Simulation summary

ordered Mg$_{0.5}$Zn$_{0.5}$O in Pmc2$_1$, Cr-on-Mg substitution (Cr$_\text{Mg}$), atomically ordered alloy, growth limit most favourable to defect formation, chromium and magnesium chemical potentials of -1.46 and -2.66 eV, respectively, measured from the elements
functional: r2SCAN with HSE06 band edges
remark: the host itself is unstable; the chemical potentials are unsure; not checked against measurements
E$_{form}$ at the VBM (q = +2): -3.68 eV
E$_{form}$ at the VBM (q = +1): -1.51 eV
E$_{form}$ at the VBM (q = 0): 1.99 eV
energy of defect formation with the Fermi level at the gap centre: 0.19 eV

ordered GeSe$_{0.25}$S$_{0.75}$ in P$\bar{1}$, As-on-S substitution (As$_\text{S}$), ordered alloy, 3-fold Ge-coordinated 2i site, mean neighbor distance 2.44 Å, growth limit where the defect forms most readily, μ − μ(element) = -0.16 eV for As and -0.6 eV for S
functional: r2SCAN+rVV10 with HSE06 band edges
remark: the defect may not keep this charge in a larger cell; not checked against measurements
E$_{form}$ at the VBM (q = +3): 1.67 eV
E$_{form}$ at the VBM (q = +2): 1.35 eV

BiSbTe$_3$ in P2/m, Ca-on-Sb substitution (Ca$_\text{Sb}$), atomically ordered alloy, growth limit most favourable to defect formation, calcium and antimony chemical potentials of -3.83 and -0.33 eV, respectively, measured from the elements
functional: r2SCAN+rVV10 with HSE06 band edges + a hydrogenic model with r2SCAN's band mass
remark: an unsure finite-size correction; not checked against measurements
E$_{form}$ at the VBM (q = 0): 0.54 eV

orthorhombic GeSe, Cd-on-Ge substitution (Cd$_\text{Ge}$), best-case growth conditions for incorporation, μ_Cd = -1.03 eV and μ_Ge = 0 eV with the elemental standard states as zero
functional: r2SCAN+rVV10 with HSE06 band edges
remark: not checked against measurements
E$_{form}$ at the VBM (q = 0): 0.72 eV
E$_{form}$ at the VBM (q = -1): 1.76 eV
E$_{form}$ at the VBM (q = -2): 2.93 eV
energy of defect formation with the Fermi level at the gap centre: 0.72 eV

ferroelectric Ta$_2$Bi$_2$SrO$_9$, B interstitial (B$_\text{i}$), optimal growth conditions for doping, B at -3.26 eV on a chemical-potential scale where the pure element is 0
functional: r2SCAN with HSE06 band edges
remark: a lower state may be missing; not checked against measurements
E$_{form}$ at the VBM (q = +3): -6.59 eV
E$_{form}$ at the VBM (q = +1): 0.51 eV
energy of defect formation with the Fermi level at the gap centre: -0.94 eV

ferroelectric LiTaO3 in R3c, Br on O's site, in the growth that favours it most, with chemical potentials relative to the elements of -1.73 eV for Br and -4.2 eV for O
functional: r2SCAN with HSE06 band edges
remark: an unsure finite-size correction; not checked against measurements
E$_{form}$ at the VBM (q = +5): -6.32 eV

Al$_2$MgO$_4$ spinel, K-on-Al substitution (K$_\text{Al}$), best-case growth conditions for incorporation, μ_K = -2.28 eV and μ_Al = -6.77 eV with the elemental standard states as zero
functional: r2SCAN with HSE06 band edges
remark: not converged with the cell's size; not checked against measurements
E$_{form}$ at the VBM (q = -2): 11.04 eV
energy of defect formation with the Fermi level at the gap centre: 3.85 eV

ordered In$_{0.25}$Al$_{0.75}$P in P$\bar{4}$3m, Au-on-Al substitution (Au$_\text{Al}$), atomically ordered alloy, growth limit most favourable to defect formation, gold and aluminum chemical potentials of -0.06 and -1.24 eV, respectively, measured from the elements
functional: r2SCAN with HSE06 band edges
remark: the defect may not keep this charge in a larger cell; not checked against measurements
E$_{form}$ at the VBM (q = +3): 2.26 eV

ordered Mg$_{0.75}$Cd$_{0.25}$Te in P$\bar{4}$3m, Ag interstitial (Ag$_\text{i}$), atomically ordered alloy, each species in equilibrium with its pure elemental phase
functional: HSE06
remark: a lower state may be missing; the guest may have taken a host atom's site; not checked against measurements
E$_{form}$ at the VBM (q = -1): 4.28 eV

luzonite Ga$_{0.75}$Al$_{0.25}$As in P$\bar{4}$3m, Ag-on-Al substitution (Ag$_\text{Al}$), atomically ordered alloy, growth limit most favourable to defect formation, silver and aluminum chemical potentials of 0 and -1.25 eV, respectively, measured from the elements
functional: r2SCAN with HSE06 band edges
remark: the defect may not keep this charge in a larger cell; not checked against measurements
E$_{form}$ at the VBM (q = +2): 2.57 eV

MgZn3Se4 in P-43m, N on Se's site, an ordered alloy, in the growth that favours it most, with chemical potentials relative to the elements of -1.03 eV for N and -1.7 eV for Se
functional: r2SCAN with HSE06 band edges + a polaron self-interaction correction
remark: not checked against measurements
E$_{form}$ at the VBM (q = 0): 2.88 eV

α-Sb$_2$Te$_3$, Pt-on-Sb substitution (Pt$_\text{Sb}$), best-case growth conditions for incorporation, μ_Pt = -1.14 eV and μ_Sb = -0.23 eV with the elemental standard states as zero
functional: r2SCAN+rVV10 with HSE06 band edges
remark: an unsure finite-size correction; a lower state may be missing; not checked against measurements
E$_{form}$ at the VBM (q = 0): 1.26 eV
E$_{form}$ at the VBM (q = -1): 1.43 eV
energy of defect formation with the Fermi level at the gap centre: 1.21 eV

zeta-Nb$_2$O$_5$, Ni interstitial (Ni$_\text{i}$), chemical potentials referenced to the elemental phases
functional: HSE06
remark: a lower state may be missing; a hybrid suits this metal reservoir poorly; not checked against measurements
E$_{form}$ at the VBM (q = 0): 1.35 eV

anatase TiO2 in I41/amd, In on Ti's site, in the growth that favours it most, with chemical potentials relative to the elements of -2.98 eV for In and -7.8 eV for Ti
functional: r2SCAN with HSE06 band edges
remark: not checked against measurements
E$_{form}$ at the VBM (q = +3): 0.30 eV
E$_{form}$ at the VBM (q = +2): 0.96 eV
E$_{form}$ at the VBM (q = +1): 1.70 eV

ordered Mg$_{0.5}$Zn$_{0.5}$Se in P$\bar{4}$m2, Zr-on-Zn substitution (Zr$_\text{Zn}$), atomically ordered alloy, growth limit most favourable to defect formation, zirconium and zinc chemical potentials of -1.59 and -0.04 eV, respectively, measured from the elements
functional: r2SCAN+rVV10 with HSE06 band edges
remark: not checked against measurements
E$_{form}$ at the VBM (q = +2): -1.60 eV
E$_{form}$ at the VBM (q = +1): -0.03 eV
E$_{form}$ at the VBM (q = 0): 2.57 eV
E$_{form}$ at the VBM (q = -1): 5.71 eV
E$_{form}$ at the VBM (q = -2): 9.31 eV
energy of defect formation with the Fermi level at the gap centre: 1.34 eV

rhombohedral AlLaO$_3$ in R$\bar{3}$c, P interstitial (P$_\text{i}$), chemical potentials referenced to the elemental phases
functional: HSE06
remark: a lower state may be missing; an unsure finite-size correction; not checked against measurements
E$_{form}$ at the VBM (q = +5): -6.05 eV